Formula & System & Method & Remark & Dopant scattering potential for holes (rms matrix element times cell volume, between states 0.50 Å⁻¹ apart and 0.20 eV from the band edge) [eV Å³] \\
\hline
GaP:Be (F-43m, N_Be = 3.9×10²⁰ cm⁻³, 1.56% of Ga sites) & periodic dopants in charge state q = 0, undoped lattice parameters from r2SCAN, w/o SOC & TASK on r2SCAN geometries & not checked against measurements & 21 \\